We ran r2SCAN on HSE06 geometries on C(O)-Y(Hf) in HfZrO4 (Pc) (polar orthorhombic phase, Hf and Zr in alternate (001) planes, charge 0, spin 1/2, on the O site with 2 Hf and 2 Zr at a mean 2.19 Å, about C1 symmetry, nucleus: O with 2 Zr at 2.03 to 2.17 Å and 1 Hf at 2.11 Å, 2.69 Å from the atom with the most spin) (remark: this charge is never the stable one; in a test radical the isotropic part was over 25% off the all-electron value) and found that its ¹⁷O hyperfine coupling (Axx + Ayy + Azz)/3 is -14.3 MHz and its anisotropic ¹⁷O hyperfine coupling constant b (A∥ = a + 2b) is -5.39 MHz.
We ran r2SCAN on HSE06 geometries on B(Si)-Zr(Si) in α-quartz SiO2 (P3_221) (charge 0, spin 1/2, about C1 symmetry, nucleus: O with 1 B at 1.49 Å and 1 Si at 1.64 Å, 2.09 Å from the atom with the most spin) (remark: in a test radical the isotropic part was over 25% off the all-electron value) and found that its ¹⁷O hyperfine coupling (Axx + Ayy + Azz)/3 is -53.0 MHz and its anisotropic ¹⁷O hyperfine coupling constant b (A∥ = a + 2b) is -64.3 MHz.